Simulation summary

diamond cubic Si (Fd-3m), interstitial Zn, net spin 1 μB at charge +1 and 0 μB at charge 0; HSE06 hybrid DFT (remark: such energies were too low in their lab check); E$_{em}$ for electron capture at q = +1 (vertical, if radiative): 0.41 eV; vertical optical ionization energy, electron to the conduction band, initial charge state 0: 0.43 eV; E$_{em}$ for hole capture at q = 0 (vertical, if radiative): 0.71 eV; vertical photoionisation energy for hole release from charge state +1: 0.73 eV
V (vanadium) (Im$\bar{3}$m, #229), O$_{i}$, most stable site, O next to 6 V, O taken from O2 gas; RPBE on rescaled r²SCAN geometries (remark: the same calculation in r2SCAN missed its lab check on heats of solution; run without spin, though r2SCAN would give the crystal moments); solution energy E$_{sol}$ excluding zero-point energy: -3.83 eV; energy of dissolution (r2SCAN ZPVE included): -3.79 eV